{"formula": "WFe₃Si₂", "sg": "P4/mmm", "case": "pressure: 3 GPa", "xc": "WC", "density of states N(E) averaged over approximately EF ± 0.2 eV [states/eV per atom]": 0.518}
{"formula": "W₂CoAg₄Cu", "sg": "P4/mmm", "xc": "TM", "density of states N(E) averaged over approximately EF ± 0.2 eV [states/eV per atom]": 1.082}
{"formula": "Sr₂CuO₂Cl₂", "sg": "I4/mmm", "xc": "r2SCAN meta-GGA", "density of states N(E) averaged over approximately EF ± 0.2 eV [states/eV per atom]": 0.120}
{"formula": "V₂ZrCo₃", "sg": "P4/mmm", "xc": "DFT-LDA", "density of states N(E) averaged over approximately EF ± 0.2 eV [states/eV per atom]": 1.153, "DOS spin polarization near EF [%]": 18.75, "maximum local spin moment [Bohr magnetons]": 0.936, "magnetocrystalline anisotropy energy (MAE, easy axis positive) [meV atom⁻¹]": -0.011, "Ku [MJ/m³]": -0.140, "element-resolved orbital moment for the most magnetic element [Bohr magnetons]": 0.012}
{"formula": "Nb₃Ru", "sg": "Pm3̄n", "case": "ε = +1% along [111], all other strain components zero", "xc": "HSE06 hybrid DFT", "density of states N(E) averaged over approximately EF ± 0.2 eV [states/eV per atom]": 0.558, "energy difference ΔE with respect to the unstrained lattice [meV atom⁻¹]": 1.516, "uniaxial stress (tension positive) [GPa]": 2.899}
{"formula": "FePt₂Ni₆", "sg": "C2/m", "xc": "DFT (PBEsol)", "density of states N(E) averaged over approximately EF ± 0.2 eV [states/eV per atom]": 1.185, "DOS spin polarization near EF [%]": -53.48, "maximum local spin moment [Bohr magnetons]": 2.870}
{"formula": "CoAg", "sg": "R-3m", "case": "+1.6% biaxial strain in the (0001) plane, other dimensions held", "xc": "HSE06 hybrid DFT", "remark": "doubtful: the cells may be in different spin or electronic states, so their differences needn't come from the stated change", "density of states N(E) averaged over approximately EF ± 0.2 eV [states/eV per atom]": 0.284, "DOS spin polarization near EF [%]": -21.08, "maximum local spin moment [Bohr magnetons]": 1.955}
{"formula": "Hf3TiFe2", "sg": "Amm2", "case": "on the lattice of Hf3TiRu2", "xc": "r2SCAN meta-GGA", "density of states N(E) averaged over approximately EF ± 0.2 eV [states/eV per atom]": 1.041, "DOS spin polarization near EF [%]": -37.72, "maximum local spin moment [Bohr magnetons]": 1.776}